Calculated properties

At the HSE06 on r2SCAN geometries level, a Zn atom (with a share of the trapped electrons; neighbours O at 1.93, 2.05 and 2.20 Å; nearest metal Ga at 2.39 Å; 4.01 Å from the defect) at interstitial H (charge -1; as a hydroxyl; nearest metals Ga at 2.4 Å, Zn at 2.5 Å, Zn at 2.6 Å, In at 2.7 Å and In at 2.8 Å) in amorphous InGaZnO4 cooled from the melt at 3 K/ps (remark: such values missed their lab check; a learned potential made the glass; metals trap two of the electrons, and in HSE06 such forms are almost never as stable as charge +1; includes a lasting rearrangement of the glass) shows a quadrupole coupling C_Q of ⁶⁷Zn of -26.6 MHz and a field-gradient asymmetry η of 0.74.